Computed values

formula	space group	case	theory	result
15R-zinc sulfide	No. 160	uniaxially strained by -4.5% along [1-100]	Stillinger-Weber (force field)	energy relative to the unstrained cell 10.15 meV/atom; uniaxial stress, positive in tension -4.026 GPa
ZrNi2Si2	No. 139	-1.5% (110) biaxial strain	PET-OMat-S (machine-learned potential)	energy relative to the unstrained cell 5.354 meV/atom; mean in-plane stress, positive in tension -4.196 GPa
Li4AgCl5	No. 160	uniaxially strained by +2% along [1-100]	GGA-PBEsol	energy relative to the unstrained cell 0.458 meV/atom; uniaxial stress, positive in tension 0.354 GPa
33R-silicon carbide	-	+1% (11-20) biaxial strain	r²SCAN	energy relative to the unstrained cell 3.663 meV/atom; mean in-plane stress, positive in tension 5.604 GPa
NbAsS	No. 71	[001] axis strained by +3%, remaining dimensions unchanged	SevenNet-0 (machine-learned potential)	energy relative to the unstrained cell 7.201 meV/atom; uniaxial stress, positive in tension 4.094 GPa
ordered SnS0.25Te0.75	No. 166	uniaxially strained by +2% along [11-20]	PET-OMAD-S (machine-learned potential)	energy relative to the unstrained cell 1.349 meV/atom; uniaxial stress, positive in tension 0.734 GPa
HfZr2TiO8	No. 6	+3% (001) biaxial strain	MACE-MPA-0+D3(BJ) (machine-learned potential)	energy relative to the unstrained cell 9.649 meV/atom; mean in-plane stress, positive in tension 2.498 GPa
SiGe	P63mc	+0.5% biaxial strain in the (10-10) plane	GFN1-xTB (tight binding)	energy relative to the unstrained cell 0.525 meV/atom; mean in-plane stress, positive in tension 0.722 GPa
magnesium sulfate	No. 82	[001] axis strained by +1%, remaining dimensions unchanged	r²SCAN	energy relative to the unstrained cell -0.108 meV/atom; uniaxial stress, positive in tension 0.261 GPa
Cs2Y2S3Te	No. 156	-1.5% (0001) biaxial strain	GGA-PBEsol	energy relative to the unstrained cell 3.548 meV/atom; mean in-plane stress, positive in tension -1.287 GPa
CuAu-ordered copper indium sulfide	No. 115	+0.5% (001) biaxial strain	LDA	energy relative to the unstrained cell 0.274 meV/atom; mean in-plane stress, positive in tension 0.425 GPa
BaSiN2	No. 122	(110) plane strained biaxially by +2.4%, remaining dimensions unchanged	PET-OMat-S (machine-learned potential)	energy relative to the unstrained cell 13.80 meV/atom; mean in-plane stress, positive in tension 5.932 GPa
Hf2TaNbGe2	No. 71	shear strain of +1.5% between the [001] and [010] directions	PET-OMAD-S (machine-learned potential)	energy relative to the unstrained cell 0.722 meV/atom; shear stress 0.875 GPa
AlB3N4	No. 115	uniaxially strained by +1.5% along [110]	PET-OMat-S (machine-learned potential)	energy relative to the unstrained cell 2.218 meV/atom; uniaxial stress, positive in tension 7.053 GPa
B2Al4P5As	No. 156	+1.5% (0001) biaxial strain	CHGNet 0.3.0 (machine-learned potential)	energy relative to the unstrained cell 1.731 meV/atom; mean in-plane stress, positive in tension 1.228 GPa
HgCd4SeTe4	No. 160	+1.5% (0001) biaxial strain	GGA-PBEsol	energy relative to the unstrained cell 3.370 meV/atom; mean in-plane stress, positive in tension 1.080 GPa
aluminum tetraoxycarbide	No. 36	-0.5% (001) biaxial strain	MS-PBEl	energy relative to the unstrained cell 0.551 meV/atom; mean in-plane stress, positive in tension -1.250 GPa
Cd4ZnS4Se	R3m	+2.4% biaxial strain in the (0001) plane	GGA-PBEsol	energy relative to the unstrained cell 8.840 meV/atom; mean in-plane stress, positive in tension 2.404 GPa
ordered Mg0.4Zn0.6O	No. 139	+1% (001) biaxial strain	r²SCAN	energy relative to the unstrained cell 1.600 meV/atom; mean in-plane stress, positive in tension 2.691 GPa
PtCu3	No. 221	uniaxially strained by +1% along [110]	MEAM (force field)	energy relative to the unstrained cell 0.510 meV/atom; uniaxial stress, positive in tension 1.256 GPa
MgZnPbSnS4	No. 10	uniaxially strained by -1.2% along [010]	GGA-PBEsol	energy relative to the unstrained cell 0.657 meV/atom; uniaxial stress, positive in tension -0.861 GPa
Sn2Ge2SSe3	No. 160	uniaxially strained by +0.75% along [11-20]	r²SCAN	energy relative to the unstrained cell 0.209 meV/atom; uniaxial stress, positive in tension 0.352 GPa
K2Na2MgZn3P4	Fmm2	+2% uniaxial strain along [100]	PBEsol+U	energy relative to the unstrained cell 1.849 meV/atom; uniaxial stress, positive in tension 1.459 GPa
B2PAs	No. 26	+2.4% (001) biaxial strain	PET-OMat-S (machine-learned potential)	energy relative to the unstrained cell 16.98 meV/atom; mean in-plane stress, positive in tension 8.403 GPa
β-aluminum titanate	No. 63	+1.5% (100) biaxial strain	PET-MAD-S 1.6 (machine-learned potential)	energy relative to the unstrained cell 4.016 meV/atom; mean in-plane stress, positive in tension 4.052 GPa
fluorite-type nickel disilicide	-	uniaxially strained by +2% along [110]	MACE-MPA-0 (machine-learned potential)	energy relative to the unstrained cell 2.275 meV/atom; uniaxial stress, positive in tension 2.702 GPa
Sc2InN3	No. 164	-2.4% (0001) biaxial strain	PET-MAD-S 1.6 (machine-learned potential)	energy relative to the unstrained cell 20.44 meV/atom; mean in-plane stress, positive in tension -12.17 GPa
ordered AlAs0.2Sb0.8	No. 160	shear strain of +2.25% between the [0001] and [11-20] directions	r²SCAN	energy relative to the unstrained cell 1.345 meV/atom; shear stress 0.681 GPa
HfSi5C6	No. 146	+1.5% (0001) biaxial strain	GFN1-xTB (tight binding)	energy relative to the unstrained cell 6.320 meV/atom; mean in-plane stress, positive in tension 5.498 GPa
Ag10PtAu	Fmmm	+3% biaxial strain in the (100) plane, other dimensions held	MACE-MPA-0 (machine-learned potential)	energy relative to the unstrained cell 18.59 meV/atom; mean in-plane stress, positive in tension 5.085 GPa
YAl3O6	No. 146	[0001] axis strained by +2.25%, remaining dimensions unchanged	WC	energy relative to the unstrained cell 4.525 meV/atom; uniaxial stress, positive in tension 6.531 GPa
InAlO3	No. 160	uniaxially strained by +0.5% along [11-20]	GGA-PBEsol	energy relative to the unstrained cell 0.151 meV/atom; uniaxial stress, positive in tension 1.011 GPa